Computed values

| compound | case | method | remark | thermochemical threshold at 0 K [eV] |
|---|---|---|---|---|
| gas-phase dissociative electron attachment e⁻ + TeCl(OSiMe3) → Te(OSiMe3)⁻ + Cl | - | ωB97M-V//ωB97X-D3(BJ) | not checked against measurements | 0.69 |
| gas-phase dissociative electron attachment e⁻ + Mn(EtCp)(OH) → Mn(OH) + EtCp⁻ | - | PBE0-D3(BJ)//ωB97X-D3(BJ) | not checked against measurements | 1.49 |
| e⁻ + SnF(hmds) → SnF + hmds⁻ (gas-phase DEA) | hmds: bis(trimethylsilyl)amido | B2GP-PLYP-D3(BJ)//ωB97X-D3(BJ) | not checked against measurements | 1.14 |
| the gas-phase dissociative ionization e⁻ + MoCl4(thf)2 → MoCl4(thf)⁺ + THF + 2 e⁻ | thf: tetrahydrofuran | r²SCAN-D4//ωB97X-D3(BJ) | not checked against measurements | 8.42 |